Simulation summary

## Rb3AuPb4 (Pmmn)
r²SCAN+rVV10 results
V/N: 39.8 A^3/atom

## Na2PrMn2As3 (I4/mmm)
HSE06 hybrid DFT results
remark: 4f levels left out
Heyd–Scuseria–Ernzerhof (HSE06) energy gap E$_{g}$: 0.16 eV

## CsRuBr6 (F-43m)
r2SCAN meta-GGA results
largest site-resolved magnetic moment: 1.89 Bohr magnetons
μ_0M_s: 0.00 T
energy change from FM to the most stable non-FM ordering: -11 meV per magnetic atom

## Li2Mn3S4 (Pban)
r²SCAN+rVV10 results
computed E$_{gap}$: 1.97 eV

## strontium calcium ruthenium arsenide SrCaRu$_{4}$As$_{4}$ (C2/m)
r2SCAN meta-GGA results
formation enthalpy: -0.74 eV per atom

## cesium lithium chromium arsenide CsLiCr$_{2}$As$_{2}$ (P4/nmm)
r²SCAN+rVV10 results
V/N: 22.8 A^3/atom

## Ti2ZnH2 (I4/mmm)
r²SCAN+D3 results
V/N: 10.2 A^3/atom

## Gd2ZnTiO6 (P21/c)
r2SCAN meta-GGA results
weight gain in the first step of silicon uptake: 2.7 %

## W$_{3}$Tc intermetallic (Pm$\bar{3}$n)
DFT (PBE) results
formation enthalpy: 0.05 eV per atom

## Cs$_{2}$NbSF$_{5}$ (I4mm)
r²SCANh results
V/N: 24.4 A^3/atom

## LaMgAl (Imma), (112) surface
r2SCAN meta-GGA results
γ$_{surf}$: 1.08 J m⁻²

## Sn$_{6}$As$_{2}$Te$_{3}$ (R$\bar{3}$m)
r²SCAN+rVV10 results
ρ: 6.58 g/cm3
energy above the lowest-energy combination of other phases: 28 meV atom⁻¹
atomization energy per atom: 3.29 eV per atom
N(E$_{F}$): 0.13 per eV per atom

## YIr4B4 (P42/n)
DFT (PBE) results
formation enthalpy: -0.56 eV per atom

## lithium nickel iron oxide LiNiFeO$_{3}$ (R3m)
r2SCAN meta-GGA results
computed E$_{gap}$: 0.55 eV

## tetragonal BiOI (P4/nmm)
rev-vdW-DF2 results
formation enthalpy: -1.05 eV per atom

## potassium manganese iron arsenide KMnFeAs$_{2}$ (I$\bar{4}$m2)
r2SCAN meta-GGA results
largest site-resolved magnetic moment: 3.58 Bohr magnetons
μ_0M_s: 0.00 T
energy change from FM to the most stable non-FM ordering: -374 meV per magnetic atom